{"compound": "TaLi2O3", "space_group": "Immm", "method": "r2SCAN", "density [g cm⁻³]": 7.38, "signed distance to the hull of all other phases (positive above) [meV/atom]": 100, "atomization energy per atom [eV per atom]": 5.84, "density of states at the Fermi level [per eV per atom]": 0.18}
{"compound": "Mn5Ge", "space_group": "Cmmm", "method": "r2SCAN", "density [g cm⁻³]": 6.90, "signed distance to the hull of all other phases (positive above) [meV/atom]": 23, "atomization energy per atom [eV per atom]": 3.42, "density of states at the Fermi level [per eV per atom]": 0.66}
{"compound": "Sc4AsSe3", "space_group": "I4/mmm", "method": "r2SCAN", "bulk modulus K [GPa]": 88}
{"compound": "scandium carbodiimide", "space_group": "R-3c", "method": "evGW0 from r2SCAN", "minimum direct band gap (evGW0) [eV]": 6.09}
{"compound": "Cu3Au-type PtNi3", "system": "neutral V_Pt", "method": "r2SCAN", "change in net magnetic moment per vacancy [μ_B]": -1.15}
{"compound": "PbZn2GeN4", "space_group": "Pmn21", "system": "(010) surface", "method": "the study of adsorption in HSE06+D4 (starting from r2SCAN's structures)", "HSE06-D4 adsorption energy of CO [eV]": -1.57}
{"compound": "Ba4CN4", "space_group": "Pnma", "system": "S_i", "method": "r2SCAN", "difference in total cell magnetic moment (with minus without one interstitial S atom) [μ_B]": 0.00}
{"compound": "Ti2GeSi3", "space_group": "Pmmn", "system": "dilute-limit V incorporation", "method": "r2SCAN", "vanadium heat of solution [eV]": -0.59, "solution energy of V referenced to its chemical potential at saturation [eV]": 0.71, "V solute misfit volume ΔV [Å³]": -3.8}
{"compound": "kesterite SnZnCuAgSe4", "method": "r2SCAN", "density [g cm⁻³]": 5.65, "signed distance to the hull of all other phases (positive above) [meV/atom]": 13, "atomization energy per atom [eV per atom]": 3.14}
{"compound": "Sn8ZrMg16Ge7P32(110)", "space_group": "I-4", "method": "r2SCAN", "surface formation energy [J/m^2]": 0.80}
{"compound": "AlGa2P3(100)", "space_group": "I-4m2", "method": "r2SCAN", "surface formation energy [J/m^2]": 0.96}
{"compound": "AlGaN2", "space_group": "Pmc21", "method": "r2SCAN", "E_form [eV per atom]": -1.14}
{"compound": "NiSr6Ba2", "space_group": "Fm-3m", "method": "PBEsol", "V/N [Å³ per atom]": 48.1}
{"compound": "lutetium hafnate pyrochlore", "method": "r2SCAN+rVV10", "computed energy gap [eV]": 3.11}
{"compound": "Al4Au5", "space_group": "Immm", "method": "r2SCAN", "E_form [eV per atom]": -0.30}
{"compound": "Zr8O2N3", "space_group": "R-3m", "method": "r2SCAN", "V/N [Å³ per atom]": 14.9}